First-principles data

Calculations on monoclinic (P21/c) Hf0.75Zr0.25O2 with Si on 3.12% of the cation sites (stress-free, one quasi-random Hf23Zr8SiO64 cell) with r2SCAN+rVV10 yield an ECN of Si of 4.9, an average first-shell bond length of Si of 1.789 Å, an ECN of Hf of 6.6, an average first-shell bond length of Hf of 2.121 Å, an ECN of Zr of 6.7 and an average first-shell bond length of Zr of 2.132 Å.